First-principles data

crystal  case  method  remark  ground-state spin multiplicity
gaseous MoH2  name: molybdenum dihydride  ωB97M-V//ωB97X-D3(BJ)  -  5
gaseous Ti(NH2)(NMe2)⁺  cation of: amido(dimethylamido)titanium  ωB97M-V//ωB97X-D3(BJ)  -  2
gaseous IrO⁺  cation of: iridium monoxide  ωB97M-V//ωB97X-D3(BJ)  -  5
gaseous MoI  -  ωB97M-V//PBE0-D3(BJ)  -  6
gaseous MnMe(CO)3  name: tricarbonyl(methyl)manganese  ωB97M-V//ωB97X-D3(BJ)  a ground state's spin is unsure  1
gaseous TeS⁺  cation of: tellurium monosulfide  ωB97M-V//ωB97X-D3(BJ)  -  2
gaseous Ir(cyclo[C(CH2)CHCHCHCH])(chd)  chd: 1,3-cyclohexadiene  ωB97M-V//ωB97X-D3(BJ)  -  2
gaseous HfI2  name: hafnium diiodide  ωB97M-V//ωB97X-D3(BJ)  spin-contaminated  1
gaseous IrHCl4  -  ωB97M-V//ωB97X-D3(BJ)  -  3
gaseous Co(tmeda)  name: (tetramethylethylenediamine)cobalt  ωB97M-V//ωB97X-D3(BJ)  a ground state's spin is unsure  4
gaseous Mo(HCOO)Cl3  -  ωB97M-V//ωB97X-D3(BJ)  -  3
gaseous RhF3⁻  anion of: rhodium trifluoride  ωB97M-V//ωB97X-D3(BJ)  a ground state's spin is unsure  2